formula	space group	case	functional	result
tetragonal AgHg₂AlTe₄	I4̄2m	-	r2SCAN+rVV10	average electron effective mass 0.05 m₀
rhombohedral tetraarsenic triselenide	R3̄m	uniaxially strained by +1.5% along [11̄00]	r2SCAN+D3(BJ)	calculated energy band gap 0.0 eV
HfZrSn	P4/nmm	-	PBEsol	compression modulus 113 GPa
monoclinic MgCuF₄	P2₁/c	-	BEEF-vdW	heat of formation -2.6 eV per atom